Calculated properties

Rh3Pt2Ga2 (Ibam) / r²SCAN / energy of formation -0.37 eV per atom
KNaTa2O6 (R3m) / r²SCAN / net moment 0.00 μB per atom
Cu16InB15S32 (P-4) / r²SCAN / density 4.16 g/cm³ / energy above competing phases 20 meV/atom / cohesive energy 4.38 eV/atom
NaInH4 (Cmcm) / r²SCAN / shear modulus 7 GPa / Young's modulus 19 GPa
Mn4AlSi3N8 (P1) / r²SCAN / volume 10.8 Å³ per atom
K2Li3MnO4 (I41/acd), neutral O vacancy, O-rich / r2SCAN+U / defect formation energy 4.90 eV
Hf3Zr3O10Se2 (Pc) / r²SCAN / volume 12.5 Å³ per atom
VMo3O8 (P1) / r²SCAN / shear modulus 114 GPa / Young's modulus 298 GPa